## monoclinic HfO₂, Moᵢ center, charge -3, spin 1/2, about C1 symmetry, nucleus: Hf with 7 O at 2.06 to 2.34 Å and 1 Mo at 2.73 Å, 2.73 Å from the atom with the most spin
DD-PBE0 on HSE06 geometries results
remark: hardly checked against measurements for such a metal; this charge is never the stable one; the orbital term is left out, and may be large; the isotropic part lacks core polarization
isotropic ¹⁷⁷Hf hyperfine coupling a: 35.7 MHz
axial ¹⁷⁷Hf hyperfine coupling b (A∥ = a + 2b): 2.88 MHz